| Compound | Space group | Theory | Plasma frequency [eV] | √⟨v_F²⟩ [×10⁵ m/s] | ρ$_0$ × λ [×10⁻¹⁶ Ω m²] | Lowest plasma frequency ω$_p$ [eV] | Maximum plasma frequency [eV] | Product of resistivity and electron mean free path along the most favourable axis [×10⁻¹⁶ Ω m²] |
|---|---|---|---|---|---|---|---|---|
| Sr$_2$CaPt$_7$Al$_2$ | R-3m, No. 166 | r2SCAN | 3.16 | 4.45 | 23.5 | 2.80 | 3.79 | 16.7 |